{"compound": "La2Rh4As3P", "space_group": "P-4m2", "method": "DFT-r2SCAN", "average Bader volume per La atom [Å³]": 20.4, "average Bader volume per Rh atom [Å³]": 18.0, "average Bader volume per As atom [Å³]": 17.9, "average Bader volume per P atom [Å³]": 16.1}
{"compound": "Ti4MnAl3", "space_group": "P4/mmm", "method": "DFT-r2SCAN", "average Bader volume per Ti atom [Å³]": 12.1, "average Bader volume per Mn atom [Å³]": 16.4, "average Bader volume per Al atom [Å³]": 19.4}
{"compound": "MgTiRhZn", "space_group": "F-43m", "method": "DFT-r2SCAN", "average Bader volume per Mg atom [Å³]": 5.2, "average Bader volume per Ti atom [Å³]": 10.8, "average Bader volume per Rh atom [Å³]": 26.1, "average Bader volume per Zn atom [Å³]": 18.4}
{"compound": "ordered BaGa0.5Al3.5", "space_group": "P-4m2", "method": "DFT-r2SCAN", "average Bader volume per Ba atom [Å³]": 26.7, "average Bader volume per Ga atom [Å³]": 26.3, "average Bader volume per Al atom [Å³]": 22.2}
{"compound": "Hf5Sn4", "space_group": "P63/mcm", "method": "DFT-r2SCAN", "average Bader volume per Hf atom [Å³]": 17.1, "average Bader volume per Sn atom [Å³]": 27.2}
{"compound": "NbNi2Rh", "space_group": "Pmmn", "method": "DFT-r2SCAN", "average Bader volume per Nb atom [Å³]": 12.3, "average Bader volume per Ni atom [Å³]": 11.7, "average Bader volume per Rh atom [Å³]": 15.8}
{"compound": "Ta8Nb", "space_group": "I4/mmm", "method": "DFT-r2SCAN", "average Bader volume per Ta atom [Å³]": 18.2, "average Bader volume per Nb atom [Å³]": 17.0}
{"compound": "Sc6Pt2Ga", "space_group": "Immm", "method": "DFT-r2SCAN", "average Bader volume per Sc atom [Å³]": 15.0, "average Bader volume per Pt atom [Å³]": 31.7, "average Bader volume per Ga atom [Å³]": 35.8}
{"compound": "Pt5PbSi", "space_group": "P4/mmm", "method": "DFT-r2SCAN", "average Bader volume per Pt atom [Å³]": 18.4, "average Bader volume per Pb atom [Å³]": 16.1, "average Bader volume per Si atom [Å³]": 7.2}
{"compound": "CsCrVCl6", "space_group": "P312", "method": "r2SCAN+U+rVV10", "average Bader volume per Cs atom [Å³]": 38.3, "average Bader volume per Cr atom [Å³]": 9.2, "average Bader volume per V atom [Å³]": 11.2, "average Bader volume per Cl atom [Å³]": 29.6}
{"compound": "LaFeAl11", "space_group": "C2/m", "method": "DFT-r2SCAN", "average Bader volume per La atom [Å³]": 22.1, "average Bader volume per Fe atom [Å³]": 21.4, "average Bader volume per Al atom [Å³]": 16.1}
{"compound": "PbTa3S6", "space_group": "P63/mcm", "method": "DFT-r2SCAN", "average Bader volume per Pb atom [Å³]": 27.6, "average Bader volume per Ta atom [Å³]": 13.1, "average Bader volume per S atom [Å³]": 24.6}
{"compound": "Ta4GaSi", "space_group": "P4/mcc", "method": "DFT-r2SCAN", "average Bader volume per Ta atom [Å³]": 16.5, "average Bader volume per Ga atom [Å³]": 16.3, "average Bader volume per Si atom [Å³]": 16.0}
{"compound": "Ba(OH)At", "space_group": "Pnma", "method": "r2SCAN+rVV10", "average Bader volume per Ba atom [Å³]": 27.3, "average Bader volume per O atom [Å³]": 18.0, "average Bader volume per H atom [Å³]": 3.6, "average Bader volume per At atom [Å³]": 54.8}
{"compound": "Ca2Cu3In", "space_group": "Fmmm", "method": "DFT-r2SCAN", "average Bader volume per Ca atom [Å³]": 14.6, "average Bader volume per Cu atom [Å³]": 23.2, "average Bader volume per In atom [Å³]": 30.8}
{"compound": "TlEuS2", "space_group": "R-3m", "method": "r2SCAN+rVV10", "average Bader volume per Tl atom [Å³]": 29.1, "average Bader volume per Eu atom [Å³]": 18.1, "average Bader volume per S atom [Å³]": 29.5}
{"compound": "CaY5Rh6", "space_group": "Immm", "method": "DFT-r2SCAN", "average Bader volume per Ca atom [Å³]": 12.5, "average Bader volume per Y atom [Å³]": 14.5, "average Bader volume per Rh atom [Å³]": 25.5}
{"compound": "Pd3Pt2", "space_group": "I4/mmm", "method": "DFT-r2SCAN", "average Bader volume per Pd atom [Å³]": 14.3, "average Bader volume per Pt atom [Å³]": 16.3}
{"compound": "Bi3O2(AsO4)2", "space_group": "P-1", "method": "DFT-r2SCAN", "average Bader volume per Bi atom [Å³]": 18.0, "average Bader volume per As atom [Å³]": 7.8, "average Bader volume per O atom [Å³]": 14.4}
{"compound": "Ta3SiC2", "space_group": "P63/mmc", "method": "DFT-r2SCAN", "average Bader volume per Ta atom [Å³]": 12.1, "average Bader volume per Si atom [Å³]": 17.8, "average Bader volume per C atom [Å³]": 11.3}
{"compound": "La2Ir4GeSb3", "space_group": "P-4m2", "method": "DFT-r2SCAN", "average Bader volume per La atom [Å³]": 21.4, "average Bader volume per Ir atom [Å³]": 23.1, "average Bader volume per Ge atom [Å³]": 15.8, "average Bader volume per Sb atom [Å³]": 19.7}
{"compound": "AgSb2TeSe3", "space_group": "R-3m", "method": "r2SCAN+rVV10", "average Bader volume per Ag atom [Å³]": 23.5, "average Bader volume per Sb atom [Å³]": 22.3, "average Bader volume per Te atom [Å³]": 39.0, "average Bader volume per Se atom [Å³]": 31.0}
{"compound": "SrAg6Al4", "space_group": "P-6m2", "method": "DFT-r2SCAN", "average Bader volume per Sr atom [Å³]": 19.4, "average Bader volume per Ag atom [Å³]": 23.1, "average Bader volume per Al atom [Å³]": 12.9}
{"compound": "TiFe2P2", "space_group": "P-3m1", "method": "DFT-r2SCAN", "average Bader volume per Ti atom [Å³]": 9.8, "average Bader volume per Fe atom [Å³]": 11.3, "average Bader volume per P atom [Å³]": 17.8}
{"compound": "TaO(AsO4)", "space_group": "Pnma", "method": "DFT-r2SCAN", "average Bader volume per Ta atom [Å³]": 9.0, "average Bader volume per As atom [Å³]": 7.6, "average Bader volume per O atom [Å³]": 16.9}
{"compound": "K2TlRuCl6", "space_group": "P-1", "method": "r2SCAN+rVV10", "average Bader volume per K atom [Å³]": 22.5, "average Bader volume per Tl atom [Å³]": 30.3, "average Bader volume per Ru atom [Å³]": 13.5, "average Bader volume per Cl atom [Å³]": 30.8}
{"compound": "Sr4YIn5", "space_group": "P4/mmm", "method": "DFT-r2SCAN", "average Bader volume per Sr atom [Å³]": 21.7, "average Bader volume per Y atom [Å³]": 19.2, "average Bader volume per In atom [Å³]": 42.5}
{"compound": "RbLiLaBr5", "space_group": "C2/c", "method": "r2SCAN+rVV10", "average Bader volume per Rb atom [Å³]": 30.3, "average Bader volume per Li atom [Å³]": 4.0, "average Bader volume per La atom [Å³]": 21.7, "average Bader volume per Br atom [Å³]": 45.2}
{"compound": "Nb2AuAl", "space_group": "P4/mmm", "method": "DFT-r2SCAN", "average Bader volume per Nb atom [Å³]": 15.8, "average Bader volume per Au atom [Å³]": 24.8, "average Bader volume per Al atom [Å³]": 11.3}
{"compound": "Rb2Zn5Sb4", "space_group": "Cmcm", "method": "r2SCAN+rVV10", "average Bader volume per Rb atom [Å³]": 26.9, "average Bader volume per Zn atom [Å³]": 17.6, "average Bader volume per Sb atom [Å³]": 36.6}
{"compound": "Zr2ZnN", "space_group": "R-3m", "method": "DFT-r2SCAN", "average Bader volume per Zr atom [Å³]": 14.4, "average Bader volume per Zn atom [Å³]": 23.1, "average Bader volume per N atom [Å³]": 12.4}
{"compound": "CaPd2Ga2", "space_group": "I4/mmm", "method": "DFT-r2SCAN", "average Bader volume per Ca atom [Å³]": 14.1, "average Bader volume per Pd atom [Å³]": 21.4, "average Bader volume per Ga atom [Å³]": 18.3}